Simulation summary

compound & symmetry & system & functional & remark & result \\
\hline
Ni2Si & Pnma & Ca migration by the vacancy mechanism, on Ni's site, paired with a vacancy of Ni, axes b < a < c & optB86b-vdW on r2SCAN geometries & not checked against measurements & solute-vacancy binding energy (positive if they attract) 0.46 eV \\
anatase TiO2 & I41/amd & Bi on Ti's site, net spin 0 μB at charge +1 and 1 μB at charge 0 & r²SCAN & one charge is never the lowest (negative U) & mass-weighted displacement ΔQ between the charge states (+1/0) 1.37 amu^½ Å; largest displacement of an atom between the charge states (+1/0) 0.11 Å \\
bilayer of H-WSeTe (Se-W-Te from the bottom) in AbA CbC stacking & - & stacking sequence read from the bottom up, capital letters denote anions & r2SCAN+rVV10 & not checked against measurements & theoretical band gap 0.86 eV \\
NbSi2 & P6222 & B trapped at a vacancy of Nb & PBEsol on rescaled r2SCAN geometries & not checked against measurements & log10 of the vacancies per host atom needed to trap half of the B (100 °C) -7.3; log10 of the vacancies per host atom needed to trap half of the B (400 °C) -4.5; log10 of the vacancies per host atom needed to trap half of the B (800 °C) -3.2 \\
m-ZrO2 & - & Tc_Zr defect, charge -1, spin 1, about C1 symmetry, nucleus: O with 2 Zr at 2.04 to 2.13 Å and 1 Tc at 2.10 Å, 2.1 Å from the atom with the most spin & DD-PBE0 on HSE06 geometries & - & isotropic ¹⁷O hyperfine coupling a 2.08 MHz; axial ¹⁷O hyperfine coupling b (A∥ = a + 2b) -2.30 MHz; quadrupole coupling eQVzz/h of ¹⁷O -2.90 MHz; net spin on the atom (in its Voronoi cell) 0.035 electrons \\
the gas-phase abstraction Ga(C2H5)3 + CH3 → Ga(C2H4)(C2H5)2 + CH4 & - & - & ωB97M-V//ωB97X-D3(BJ) & this method missed its lab check on activation energies & activation enthalpy at 298 K (from separated reactants, doublet path) 43.6 kJ/mol \\
hydroxylated monoclinic HfO2(-111) with terminal and bridging OH densities of 2.3 and 2.3 nm⁻² respectively & - & band of the Hf-O stretch of O bonded to Hf and Si (mixed with the bend of SiH bonded to Hf and two O; the lower in wavenumber of 2 such; one mode per cell) at the reacting site after the step O-H* + SiH3(NSi2H6) → O-SiH3* + disilazane, slab model with a cell area of 1.3 nm² & PBEsol & not checked against measurements; the product may have lower forms; less sure, as it couples to atoms that were held & infrared intensity (per cell, field normal to the surface) 0.7 km/mol \\
amorphous indium-zinc oxide (2:1 In:Zn) & - & In atom (bonded to 5 O; 2.60 Å from the defect) at an O vacancy holding two H (charge +2; as one H on metal and a hydroxyl; the missing O was bonded to 4 In; nearest metals In at 2.1 Å, In at 2.3 Å, In at 2.3 Å, In at 2.7 Å and Zn at 3.7 Å) & LAK on r2SCAN geometries & such values missed their lab check, which had only other elements; a learned potential made the glass & quadrupole coupling C_Q of ¹¹⁵In 51 MHz \\
amorphous In2O3 & - & O atom (of a hydroxyl; neighbours In at 2.21 Å (which has 5 O), In at 2.30 Å (5 O), In at 2.37 Å (6 O); H at 0.988 Å; 0.99 Å from the defect) at interstitial H (charge -1; as a hydroxyl; nearest metals In at 2.3 Å, In at 2.6 Å, In at 2.7 Å, In at 2.9 Å and In at 3.0 Å) & HSE06 ΔSCF on r2SCAN geometries & a learned potential made the glass; metals trap two of the electrons, and in HSE06 such forms are almost never as stable as charge +1; includes a lasting rearrangement of the glass; without the cell's charged background, about 0.2 eV higher per unit of positive charge & core-level O 1s binding-energy shift (relative to its element's mean in the defect-free film) 1.25 eV \\
the intermediate in the aqueous cleavage of the Sn-O bond of Sn(OH)-OSnOH (a cluster model of SnO) by HF with H3O⁺ & - & 3 further explicit waters, etchant at 1 mol/L, its parts already together, a path on which the metal first binds the new group; at this point: with the bond whole and a new group other than water on the metal & ωB97M-V/SMD//B3LYP-D4 & - & Sn-O Wiberg bond order (bond to the leaving group) 0.44; intrinsic atomic orbital charge on the central Sn 1.17 e; intrinsic atomic orbital charge on the leaving O -0.85 e; Sn-F Wiberg bond order (new bond) 0.43 \\
SiHCl2 adsorbed at Co/Si-terminated CoSi(100) with 1.3 nm⁻² of pre-adsorbed iPr-amd & - & 1.56 nm² cell, iPr-amd: N,N'-diisopropylacetamidinate & RPBE//rev-vdW-DF2 & the same calculation in rev-vdW-DF2 missed its lab check on clean surfaces; the clean surface's cell may differ in width & change in adsorption energy from the clean surface (positive if weaker) 0.16 eV \\
RuSi & Pm-3m & scandium diffusion via vacancies, substitutional on the Si site, paired with V_Si & optB86b-vdW on r2SCAN geometries & not checked against measurements & solute-vacancy binding energy (positive if they attract) 0.03 eV \\
(0001)-oriented hexagonal La2O3 with a hydroxylated surface carrying 10.0 OH sites per nm² & - & Cl atom (in AlCl2; bonded to Al; accepting an H bond from O; one of 2 alike) of the adsorbed product of the step O-H* + AlCl3 → O-AlCl2* + HCl, coverage = 0.83/nm2 & r2SCAN ΔSCF on r2SCAN+rVV10 geometries & not checked against measurements; one of several forms of this termination; the surface is metastable, as it has a lower form; the product may have lower forms; a little less sure, as it converged slowly & core-level Cl 2p3/2 binding-energy shift (relative to Cl bonded to Al in gaseous AlCl3) -3.41 eV; final-state (screening) part of the Cl 2p3/2 shift (relative to Cl bonded to Al in gaseous AlCl3) -1.08 eV \\
α-H elimination from adsorbed CpRu(CO)2(C2H5) to CpRu(CO)2(CHCH3)* + H* on Ru(0001) precovered with 7.5 NH/nm² & - & periodic surface cell of 1.59 square nanometres & harmonic transition-state theory on rev-vdW-DF2 & this method missed its lab check on clean surfaces' barriers; the layer has a lower arrangement that the search missed; only an estimate, as no saddle converged; may be too fast, as any rise to the separated fragments isn't counted & log10 of the forward rate constant in s⁻¹ (200 °C) 7.7; log10 of the forward rate constant in s⁻¹ (300 °C) 8.6; log10 of the forward rate constant in s⁻¹ (400 °C) 9.3; log10 of the reaction probability per collision from the gas (300 °C, if the layer doesn't block it) 0.0 \\
the gas-phase dissociation TeMe(NEt2)⁺ → TeMe⁺ + NEt2 & - & - & ωB97M-V//ωB97X-D3(BJ) & not checked against measurements; the ion is at best metastable & dissociation energy at 0 K 2.99 eV \\
hydrolysis of the Si–O bond in Si(OH)3-OSn(OH)3 (tin silicate cluster model) by water in aqueous solution & - & extra explicit H2O: 3, medium: pure water, mechanism: associative & r2SCAN-D4/SMD//B3LYP-D4 & this method missed its lab check; the change with temperature is unreliable; the metal has fewer neighbors than in many solids, so may react far more easily than its film; the metal may hold too few waters; forms with a further bridge, which can be much lower, were left out & log10 of the Eyring rate per bond in s⁻¹ (80 °C, in pure water) 3.8; log10 of the Eyring rate per bond in s⁻¹ (160 °C, in pure water) 5.6 \\
a single Zn adatom at a B step (with a triangular microfacet) of Ti(0001) & - & - & transition-state theory on PBEsol & the same calculation in r2SCAN+rVV10 missed its lab check on barriers & rate per path of hopping along the step's foot (25 °C) 4.8e+08 s⁻¹; rate per path of hopping along the step's foot (100 °C) 2.6e+09 s⁻¹; rate per path of hopping along the step's foot (250 °C) 1.7e+10 s⁻¹; rate per path of hopping along the step's foot (400 °C) 5e+10 s⁻¹ \\
sinoite (Si2N2O) & - & Mn_Si defect, total magnetization (μB): 3 for q = 0, 4 for q = -1 & r²SCAN & from an extrapolated curve; such barriers missed their lab check, and real ones can be far lower & classical capture barrier from the configuration-coordinate curves (electron capture at charge 0) 2.05 eV; classical capture barrier from the configuration-coordinate curves (hole capture at charge -1) 0.44 eV \\
amorphous In-Ga-Zn-O (In:Ga:Zn = 2:1:3) & - & In atom (bonded to 5 O; 3.15 Å from the defect) at an O vacancy holding two H (charge 0; as two H on metals; the missing O was bonded to 3 In and 1 Zn; nearest metals In at 2.0 Å, In at 2.1 Å, Zn at 2.5 Å, In at 2.6 Å and Zn at 3.2 Å) & LAK on r2SCAN geometries & such values missed their lab check, which had only other elements; a learned potential made the glass & quadrupole coupling C_Q of ¹¹⁵In 183 MHz \\
reaction Ti(CH3)2Cp2* + H* → Ti(CH3)2(Cp)* + CpH* on Si-terminated C49-TiSi2(021) (axes a < c < b) & - & - & r2SCAN+rVV10//rev-vdW-DF2 & this method puts whole depositions too far uphill & reaction energy (each species adsorbed separately) -0.10 eV \\
CoSi2 & - & open [11-2] step on the (111) surface, fluorite structure, unreconstructed, terraces terminated by a complete Si-Co-Si trilayer, single-layer step, from vicinal (597) with terrace width 13.2 Å, third most stable edge termination in PBEsol at mid-range chemical potentials, lowest-coordinated atom 4-fold Co, Si deficit of 1 per period relative to bulk plus terraces & r2SCAN+rVV10 on rescaled PBEsol geometries & such dipoles came out smaller than the few measured ones & step dipole moment per period (positive if it lowers the work function) 0.861 D \\
α-Al2O3 & R-3c & C on O's site next to Zr on Al's site, charge 0, spin 1/2, about C1 symmetry, nucleus: Al with 5 O at 1.87 to 2.05 Å and 1 C at 1.92 Å, 1.92 Å from the atom with the most spin & PBEsol on HSE06 geometries & - & quadrupole coupling eQVzz/h of ²⁷Al -12.0 MHz; net spin on the atom (in its Voronoi cell) 0.006 electrons \\
cathodic half-reaction [WOF5(OH)]²⁻ + e⁻ → [WOF5(OH)]³⁻ in aqueous medium & - & - & ωB97M-V/SMD//B3LYP-D4 with 12 explicit outer waters & the method's mean absolute error on like measurements is 0.19 V & standard reduction potential vs SHE -1.13 V \\
amorphous indium-zinc oxide (5:1 In:Zn) & - & 13 O atoms (those within 4 Å of the defect) at an O vacancy (charge 0; the missing O was bonded to 3 In; nearest metals In at 1.8 Å, In at 1.9 Å, In at 2.4 Å, Zn at 3.0 Å and In at 3.8 Å) & r²SCAN & not checked against measurements; a learned potential made the glass & mean initial-state O 1s binding-energy shift (relative to the same atoms without the defect) 0.01 eV \\
α-cristobalite SiO2(101) surface with 4.9 single silanol groups/nm² & - & reaction O-Zr(NEtMe)(OH)2* + H2O → O-Zr(OH)3* + HNEtMe (co-reactant's ligand exchange; following O-H* + Zr(NEtMe)4 → O-Zr(NEtMe)3* + HNEtMe and then O-Zr(NEtMe)3* + H2O → O-Zr(NEtMe)2(OH)* + HNEtMe and then O-Zr(NEtMe)2(OH)* + H2O → O-Zr(NEtMe)(OH)2* + HNEtMe; the grafted Zr is bonded to one O and one OH of the surface), computational cell spanning 1.63 nm^2 & r2SCAN+rVV10 & this method missed its lab check on barriers & activation barrier (from the adsorbed state) 0.17 eV; transition-state energy (relative to the separated reactants) -0.58 eV; reverse barrier (from the adsorbed products) 1.07 eV; overall barrier (largest rise from any state to a later one, desorption included) 1.10 eV \\
IrSi & Pnma & Co solute, Δμi ≤ 0 and vacancy E_f ≥ 0 as the only bounds on the rich limits, no limits from other compounds & PBEsol on r2SCAN geometries & the same calculation in r2SCAN missed its lab check; this route is in doubt & equilibrium activation energy of diffusion by Si vacancies, from its most stable site (Ir-rich) 3.96 eV; equilibrium activation energy of diffusion by Si vacancies, from its most stable site (Si-rich) 8.33 eV \\
Lu-substituted polar orthorhombic HfO2 with Lu on 6.25% of cation sites and 1.56% of the O sites vacant to compensate it & - & (001) layer strained biaxially by +2%, random alloy modelled by a single Hf30Lu2O63 SQS, no domain walls, long axis as 1 and polarization direction as 3, fluorite taken as the nonpolar reference & LDA & not checked against measurements & piezoelectric constant e33 -1.86 C/m²; piezoelectric constant e31 -1.98 C/m²; piezoelectric constant e32 -1.46 C/m²; piezoelectric constant e15 -0.38 C/m²; piezoelectric constant e24 0.52 C/m² \\
Si-H bond oxidation by H2O2 in aqueous solution (Si cluster model Si(SiH3)3-H) & - & with 4 extra explicit solvent waters and 1 molar etchant, an alternative (concerted oxidation) to the lowest-lying pathway found & PBE0-D3(BJ)/SMD//B3LYP-D4 & this method missed its lab check & Gibbs energy barrier at 25 °C (largest rise from the reactants or any minimum reached first) 130.9 kJ/mol \\
oxygen vacancy with incorporated hydrogen near the interface between amorphous HfO2 and the amorphous SiO2 beneath it & - & 5.5 Å into the a-HfO2 from interface 1 & r²SCAN & one site in one model; not checked against measurements & binding energy (positive if bound) relative to interstitial H 3.8 Å into the amorphous HfO2 (Fermi level at the CBM of amorphous HfO2) -0.38 eV \\
amorphous In-Ga oxide (In:Ga = 2:1) & - & In atom (bonded to 5 O and 1 H; to 6 O without the defect; 2.05 Å from the defect) at interstitial H (charge -1; as H on metal; nearest metals In at 1.8 Å, In at 2.0 Å, In at 2.1 Å, Ga at 3.2 Å and In at 3.5 Å) & r²SCAN & not checked against measurements; a learned potential made the glass; usually not the lowest form at this charge; without the cell's charged background, about 0.2 eV higher per unit of positive charge; with the core hole its sign may differ & initial-state In 1s binding-energy shift (relative to its element's mean in the defect-free film) -0.27 eV; initial-state In 1s binding-energy shift (relative to the same atom without the defect) -0.02 eV \\
aqueous reaction of HF2⁻ and NH4⁺ with Si(OH)F2-NHSiH3 (a model cluster for Si3N4) that breaks the Si–N bond & - & 3 additional explicit water molecules, 1 M preassociated etchant, associative pathway & ωB97M-V/SMD//B3LYP-D4 & this method missed its lab check & electronic energy of the reactant complex relative to the separated reactants -43.3 kJ/mol; electronic energy of the first transition state relative to the separated reactants (Si-F forms) -41.3 kJ/mol; electronic energy of the first intermediate relative to the separated reactants (adduct) -72.8 kJ/mol; electronic energy of the second transition state relative to the separated reactants (2 H transfers) -46.7 kJ/mol; electronic energy of the second intermediate relative to the separated reactants (adduct) -87.1 kJ/mol; electronic energy of the third transition state relative to the separated reactants (Si-O forms) -68.6 kJ/mol \\
[WF3(OH)3]²⁻ dianion in the aqueous phase & - & six-coordinate octahedral, total spin 1 & B3LYP-D4/C-PCM with no outer waters & - & shortest bond length from W to F 2.041 Å; longest bond length from W to F 2.054 Å; shortest bond length from W to hydroxide 1.994 Å; longest bond length from W to hydroxide 2.020 Å \\